Computed values

Crystal; Symmetry; Case; experiment; Method; Remark; Calculated E_gap [eV]
CuFeO₃; #148; -; -; DFT-r2SCAN; not the ground state; 0.00
AgNiPt₂; #166; (112̄0)-oriented surface, d_slab = 4.1 Å; -; HISS; -; 0.00
In₅P₄Sb; -; (010)-oriented slab, ~11 Å slab cut parallel to {110} of the cubic parent structure, with As occupying the outermost P sites; -; HSEsol; -; 0.93
AgCl; #136; (110)-oriented surface, d_slab = 7.5 Å; bulk AgCl (NaCl structure, Fm-3m): band gap = 3.25 eV (indirect, at low temperature); DFT-HSE06; doubtful: the cells may differ in a second way, such as a distortion that only some of them made, so their differences needn't come from the stated change; 3.32
TiSnS3Se; Cm; -; -; DFT-r2SCAN; -; 0.00
AlLa₃O; #63; (100)-oriented surface, d_slab = 7.6 Å; -; DFT-r2SCAN; -; 0.00
Sc2In3N5; R3m; (11-20) surface, 3.5 Å film; -; DFT-r2SCAN; -; 1.57
CeO₂; -; (111)-oriented slab, approx. thickness 9 Å, S instead of the outermost O; -; MS0; -; 1.31